DFT results

crystal	symmetry	system	functional	remark	formation energy [eV]
sodium trithiocarbonate (Na2CS3)	No. 15	neutral vacancy on the carbon sublattice, 36-atom supercell, elemental reference states	PET-OMAD-S (machine-learned potential)	-	-0.29
Na2AgPbCl6	No. 146	neutral vacancy on the chlorine sublattice (site 2 of 2), 30-atom supercell, elemental reference states	BEEF-vdW	doubtful: it includes the strain energy of another functional's geometry	0.59
Cs2ZrSe3	Cmcm	neutral Se vacancy (6-fold site), 24-atom cell, from the pure elements	r2SCAN+D3(BJ)-ATM	-	4.03
ZrNi4Ga	No. 216	neutral vacancy on the zirconium sublattice, 24-atom supercell, elemental reference states	optB86b-vdW	doubtful: it includes the strain energy of another functional's geometry	3.00
Ag3O	P-31m	neutral O vacancy, 24-atom cell, O-rich	MACE-MPA-0 (machine-learned potential)	-	0.60
BaInP	No. 129	neutral vacancy on the indium sublattice, 24-atom supercell, elemental reference states	MACE-MPA-0 (machine-learned potential)	-	1.46
Hg4SiSe6	No. 9	neutral vacancy on the silicon sublattice, 44-atom supercell, elemental reference states	r2SCAN+D4+SOC	doubtful: it includes the strain energy of another functional's geometry	3.03
LiSbS2	No. 148	neutral vacancy on the sulfur sublattice (5-fold site), 48-atom supercell, elemental reference states	DFT-HSE06	doubtful: it includes the strain energy of another functional's geometry	1.64
Hf9Re4O3	P63/mmc	neutral N interstitial, 32-atom cell, from the pure elements	PET-OMAD-S (machine-learned potential)	doubtful: a label or description may not fit the structure that was computed	-3.61
La2Cu3MnGe4	No. 115	neutral manganese on the germanium site (site 1 of 3), 30-atom supercell, elemental reference states	WC	doubtful: it includes the strain energy of another functional's geometry	1.37
Ni3CuAl4	No. 229	neutral copper on the aluminum site, 32-atom supercell, elemental reference states	MACE-MPA-0 (machine-learned potential)	-	0.69
Cs2PdCuCl6	No. 139	neutral vacancy on the chlorine sublattice (next to 1 Cu and 1 Pd), 30-atom supercell, elemental reference states	DFT-r2SCAN	-	1.46
ScIn2N3	No. 71	neutral vacancy on the scandium sublattice, 30-atom supercell, elemental reference states	vdW-DF-C09	doubtful: it includes the strain energy of another functional's geometry	9.14
CaY2Cu2Al7	No. 12	neutral vacancy on the yttrium sublattice, 36-atom supercell, elemental reference states	DFT-HSE06	doubtful: it includes the strain energy of another functional's geometry	2.92
La3Pt2Zn4	No. 12	neutral lanthanum interstitial, 27-atom supercell, elemental reference states	DFT-PBEsol	-	1.44
MgCdZnO3	No. 115	neutral vacancy on the oxygen sublattice (next to 2 Cd and 2 Zn), 48-atom supercell, elemental reference states	DFT-HSE06	-	2.95
RuCo2NiAl4	No. 123	neutral vacancy on the aluminum sublattice, 32-atom supercell, elemental reference states	DFT (LDA)	doubtful: it includes the strain energy of another functional's geometry	3.88
CdHg3Zn2Te6	No. 6	neutral mercury interstitial, 24-atom supercell, elemental reference states	SCAN	doubtful: it includes the strain energy of another functional's geometry	1.54
WMo3Ru12	P-6m2	neutral W-on-Ru antisite (next to 2 Mo, 8 Ru and 2 W), 48-atom cell, from the pure elements	DFT-r2SCAN	-	0.56
Zr3Ti4NiSi8	Pm	neutral Si vacancy (site 4 of 8), 32-atom cell, from the pure elements	DFT-r2SCAN	-	2.62
Y2ScGaN	No. 123	neutral vacancy on the gallium sublattice, 30-atom supercell, elemental reference states	DFT-r2SCAN	-	3.57
Pd5Cu2Sb	No. 12	neutral vacancy on the antimony sublattice, 32-atom supercell, elemental reference states	PET-OMat-S (machine-learned potential)	-	2.79
thallium tin trichloride (TlSnCl3)	No. 2	neutral tin interstitial, 30-atom supercell, elemental reference states	DFT-HSE06	doubtful: it includes the strain energy of another functional's geometry	1.90
GaAl4BP6	No. 1	neutral aluminum on the phosphorus site (site 4 of 6), 24-atom supercell, elemental reference states	revTPSS	doubtful: it includes the strain energy of another functional's geometry	4.29